| compound | space group | case | functional | remark | result |
|---|---|---|---|---|---|
| cubic yttrium sesquioxide | - | Ti at the Y position (Ti_Y), charge +2, spin 1/2, on the Y site with 6 O at a mean 2.28 Å, about C1 symmetry, nucleus: Y with 6 O at 2.21 to 2.40 Å, 2.25 Å from the atom with the most spin | DD-PBE0 on HSE06 geometries | the isotropic part lacks core polarization | isotropic ⁸⁹Y hyperfine coupling a 8.47 MHz; axial ⁸⁹Y hyperfine coupling b (A∥ = a + 2b) 0.16 MHz |
| dissociation of adsorbed P(CH₃)₃ into adsorbed P(CH₃)₂ and CH₃ on the (101) surface of θ-CuAl₂, Al/Cu-terminated | - | - | RPBE//rev-vdW-DF2 | - | activation barrier from the adsorbed reactant 2.01 eV; energy of the transition state relative to the gas-phase reactant 1.54 eV |
| (Zn, Zr) co-doped layered hexagonal AlN with 8.33% Zn and 8.33% Zr on the cation sites, layers held flat | - | clamped to the wurtzite phase's (0001) plane at -2% biaxial strain, one quasi-random Al40Zn4Zr4N48 cell | DFT (PBEsol) | not checked against measurements | lattice constant a 3.108 Å; lattice constant c 4.666 Å |
| diamond cubic Si | Fd-3m | S on Si's site next to interstitial Cl, charge 0, Cs symmetry | RPBE at r2SCAN's lattice | - | mean distance from S to 2 Si neighbours (for the defect's S, 64-site cell, one k-point) 2.186 Å; bond length Cl-Si (at the defect, 64-site cell, one k-point) 2.194 Å |
| clean Ru(0001) | - | band of the C-C stretch of CH bonded to two C and Ru (mixed with the skeletal bend at Ru bonded to two C and 9 Ru; the 2nd highest in wavenumber of 3 such; one mode per cell) at the reacting site before the step C5H5* → C5H4* + H* (earlier: Cp is adsorbed alone), 1.0 nm² cell | DFT (PBEsol) | not checked against measurements | infrared intensity (per cell, field normal to the surface) 1.4 km/mol |
| Rh(hfac)(CO)2 adsorbed on Rh(111) precovered with 2.5 I per nm² | - | 1.57 nm² cell, hfac: hexafluoroacetylacetonate | RPBE//rev-vdW-DF2 | the same calculation in rev-vdW-DF2 missed its lab check on clean surfaces | adsorption energy (negative if bound) 0.11 eV; change in adsorption energy from the clean surface (positive if weaker) 0.52 eV |
| gaseous ZnHEt | - | name: ethylhydridozinc | binary-encounter-Bethe (BEB) theory on G0W0 levels//ωB97X-D3(BJ) | not checked against measurements | electron energy at the peak of the ionization cross section 77 eV |
| the aqueous oxidation of the Si-C bond of SiF3-CH2SiH3 (a cluster model of SiC or SiCO) by HO2⁻ | - | 3 further explicit waters, etchant at 1 mol/L, multistep oxidation | ωB97M-V/C-PCM//B3LYP-D4 | this method missed its lab check | Gibbs energy of the reactant complex relative to the separated reactants (25 °C) 24.5 kJ/mol; Gibbs energy of the first intermediate relative to the separated reactants (adduct, 25 °C) -40.0 kJ/mol; Gibbs energy of the second transition state relative to the separated reactants (Si-O forms, 25 °C) -18.8 kJ/mol; Gibbs energy of the second intermediate relative to the separated reactants (adduct, 25 °C) -18.2 kJ/mol; Gibbs energy of the product complex relative to the separated reactants (25 °C) -374.6 kJ/mol |
| hydroxylated (-111) face of monoclinic-phase HfO₂ bearing 2.3 terminal and 2.3 bridging OH groups per square nanometer | - | O atom (in C6H14O3V; bonded to V) of the adsorbed product of the step O-H* + VO(OiPr)3 → O-VO(OiPr)2* + iPrOH, coverage 0.76 per nm² | r2SCAN ΔSCF on r2SCAN+rVV10 geometries | not checked against measurements; the product may have lower forms | core-level O 1s binding-energy shift (relative to O bonded to V in gaseous VO(OiPr)3) -0.82 eV; initial-state part of the O 1s shift (relative to O bonded to V in gaseous VO(OiPr)3) 0.35 eV; final-state (screening) part of the O 1s shift (relative to O bonded to V in gaseous VO(OiPr)3) -1.17 eV |
| bare β-Ga2O3(010) | - | ordered monolayer of the alcohol C10H5F17O (R-OH → RO* + H*, R = 1H,1H,2H,2H-perfluorodecyl, H* on a surface anion) | optB88-vdW on rev-vdW-DF2 geometries | this kind of calculation missed its lab check; at one density or more, includes a rearrangement of the surface | packing density with the lowest energy per molecule (out of 1.46 and 2.91) 1.46 molecules/nm² |
| amorphous GaZnO_x (Ga/Zn = 1/5) | - | O atom (bonded to 4 Zn; 3.00 Å from the defect) at interstitial H (charge -1; as H on metal; nearest metals Zn at 1.6 Å, Ga at 1.7 Å, Ga at 3.1 Å, Zn at 3.2 Å and Zn at 3.4 Å) | r2SCAN meta-GGA | not checked against measurements; a learned potential made the glass; usually not the lowest form at this charge; without the cell's charged background, about 0.2 eV higher per unit of positive charge; with the core hole its sign may differ | initial-state O 1s binding-energy shift (relative to its element's mean in the defect-free film) 0.16 eV; initial-state O 1s binding-energy shift (relative to the same atom without the defect) 0.21 eV |
| rutile GeO2 | P42/mnm | Fe on Ge's site, charge -1, spin 5/2, about D2h symmetry, nucleus: Ge with 6 O at 1.85 to 1.93 Å, 3.42 Å from the atom with the most spin, mean of 4 alike | HSE06 hybrid DFT | the isotropic part lacks core polarization | isotropic ⁷³Ge hyperfine coupling a -0.68 MHz; axial ⁷³Ge hyperfine coupling b (A∥ = a + 2b) -0.09 MHz |
| amorphous InGaO_x (In/Ga = 1/5) | - | O atom (of a hydroxyl; neighbours Ga at 2.19 Å (which has 6 O), In at 2.25 Å (5 O), In at 2.31 Å (6 O); H at 0.971 Å; 0.97 Å from the defect) at interstitial H (charge +1; as a hydroxyl; nearest metals Ga at 2.5 Å, In at 2.6 Å, Ga at 2.6 Å, In at 2.6 Å and Ga at 2.7 Å), 1 eV broadening, energy scale calibrated to ZnO's measured peak | r2SCAN with a full core hole | such values missed their lab check; a learned potential made the glass | onset of the O K-edge absorption (where the cross-section reaches 0.25 Mb) 533.36 eV; centroid of the O K-edge absorption (over 528 to 548 eV) 539.08 eV; peak energy of the O K-edge absorption (1st of 4 peaks) 535.7 eV; peak energy of the O K-edge absorption (2nd of 4 peaks) 538.8 eV; peak energy of the O K-edge absorption (3rd of 4 peaks) 542.2 eV; peak energy of the O K-edge absorption (4th of 4 peaks) 546.4 eV |
| aqueous cleavage of the Ge-Si bond of Ge(OH)-Si at a corner of a ten-atom cage cut from silicon and capped with H, as on a (111) face, with Si elsewhere (a cluster model of SiGe) by water | - | 3 further explicit waters, in pure water, direct path with no adduct | r2SCAN-D4/SMD//B3LYP-D4 | this method missed its lab check; ωB97M-V's barriers for Ge and SiGe are far above those from measured etch rates | Gibbs energy barrier at 25 °C (largest rise from the reactants or any minimum reached first) 141.9 kJ/mol; log10 of the Eyring rate per bond in s⁻¹ (25 °C, in pure water) -12.1 |
| Ir(cod)Cp adsorbed on Ir(100) | - | cod: 1,5-cyclooctadiene | optB88-vdW//rev-vdW-DF2 | the same calculation in rev-vdW-DF2 missed its lab check | formation energy (against Ir(cod)Cp(g)) -1.71 eV; formation energy (against Ir(s), CH4(g) and H2(g)) 12.61 eV |
| polar orthorhombic (Pca21) HfO2 with Sr on 3.12% of the cation sites, compensating vacancies on 1.56% of the O sites and uncompensated vacancies on 1.56% of the O sites | - | stress-free, one quasi-random Hf31SrO62 cell, single domain, axis 1 the long one and 3 along the polarization as counted from fluorite | r2SCAN meta-GGA | not checked against measurements | elastic constant C44 91 GPa; elastic constant C55 83 GPa; elastic constant C66 120 GPa |
| elementary step CH₃CH₂I* → CH₃CHI* + H* on Mo(110) precovered with 2.3 cyclopentadienyl groups per nm² | - | 1.75 nm² cell | harmonic transition-state theory on optB88-vdW//rev-vdW-DF2 | the same calculation in rev-vdW-DF2 missed its lab check on clean surfaces' barriers; only an estimate, as no saddle converged; may be too fast, as any rise to the separated fragments isn't counted; a reactant or product has no intact minimum; further bonds break past the saddle | log10 of the forward rate constant in s⁻¹ (200 °C) 9.3; log10 of the forward rate constant in s⁻¹ (300 °C) 9.8; log10 of the forward rate constant in s⁻¹ (400 °C) 10.2 |
| copper | #225 | pair of substitutional Mn and Ru atoms on the Cu sublattice, 108-site supercell, 2.50 Å apart, on lattice sites 2.53 Å apart, sharing 4 host neighbours | r2SCAN meta-GGA | - | change in the relaxation volume on pairing -0.4 Å³; largest displacement of a host atom 0.07 Å; Bader charge of Mn 0.71 e; shortest Mn-Cu distance 2.56 Å; displacement of Mn off the lattice site 0.01 Å; Bader charge of Ru -0.34 e |
| cubic scandium sesquioxide | #206 | O-site vacancy neighboring H in an interstitial position (V_O–Hᵢ), charge +1 | r2SCAN meta-GGA | such values missed their lab check; the H fills the vacancy | initial-state O 1s binding-energy shift from the perfect crystal (one atom 2.6 Å from the defect's centre) 0.37 eV; initial-state O 1s binding-energy shift from the perfect crystal (mean over 3 atoms 2.7 Å from the defect's centre) 0.36 eV; initial-state O 1s binding-energy shift from the perfect crystal (one atom 2.8 Å from the defect's centre) 0.36 eV; initial-state O 1s binding-energy shift from the perfect crystal (mean over 4 atoms 3.2 Å from the defect's centre) 0.26 eV; initial-state O 1s binding-energy shift from the perfect crystal (mean over 2 atoms 3.4 Å from the defect's centre) 0.23 eV; initial-state O 1s binding-energy shift from the perfect crystal (one atom 4.0 Å from the defect's centre) 0.34 eV |
| clean anatase TiO₂(101) surface | - | C atom (bonded to H and 2 C) of intact adsorbed pyrrole, coverage 0.86 per nm² | PBEsol ΔSCF on r2SCAN+rVV10 geometries | - | core-level C 1s binding energy (from the vacuum level of the adsorbate-free surface, calibrated to one measured line) 289.50 eV |
| amorphous indium gallium zinc oxide with an atomic ratio of In:Ga:Zn = 1:1:2 | - | O atom (of a hydroxyl; neighbours Ga at 2.07 Å (which has 5 O), In at 2.12 Å (4 O); H at 0.979 Å; 0.98 Å from the defect) at interstitial H (charge +1; as a hydroxyl; nearest metals Ga at 2.5 Å, In at 2.6 Å, In at 2.7 Å, Ga at 2.9 Å and Zn at 3.0 Å), 1 eV broadening, energy scale calibrated to ZnO's measured peak | r2SCAN with a full core hole | not checked against measurements; a learned potential made the glass | peak cross-section of the O K-edge absorption (1st of 2 peaks) 1.35 Mb; peak cross-section of the O K-edge absorption (2nd of 2 peaks) 0.86 Mb |
| atomic H on IrSi(011), Si termination, axis convention b < a < c, precovered by 8.3 I per nm² | - | 1.57 nm² cell | RPBE//rev-vdW-DF2 | the same calculation in rev-vdW-DF2 missed its lab check on clean surfaces | formation energy (against H2(g)) -0.31 eV; change in adsorption energy from the clean surface (positive if weaker) -0.08 eV |
| gaseous S(OEt)2 | - | name: diethoxosulfur | G0W0@ωB97X-D3(BJ)//ωB97X-D3(BJ) | - | binding energy of occupied level 7 (counted from the highest, with levels of like energy grouped) 14.6 eV; binding energy of occupied level 8 (counted from the highest, with levels of like energy grouped) 15.2 eV; binding energy of occupied level 9 (counted from the highest, with levels of like energy grouped) 15.3 eV; binding energy of occupied level 10 (counted from the highest, with levels of like energy grouped) 16.3 eV; binding energy of occupied level 11 (counted from the highest, with levels of like energy grouped) 16.8 eV; binding energy of occupied level 12 (counted from the highest, with levels of like energy grouped) 17.5 eV |
| single Cr adatom on bare CoSi2(111), ending in a Si-Co-Si trilayer | - | - | transition-state theory on rev-vdW-DF2 with r2SCAN+rVV10's prefactor | the same calculation in r2SCAN+rVV10 missed its lab check on barriers; functionals disagree on its spin | rate per path of hopping in the easiest direction (25 °C) 1.8e-09 s⁻¹; rate per path of hopping in the easiest direction (100 °C) 4.1e-05 s⁻¹; rate per path of hopping in the easiest direction (250 °C) 3.7 s⁻¹; rate per path of hopping in the easiest direction (400 °C) 2100 s⁻¹ |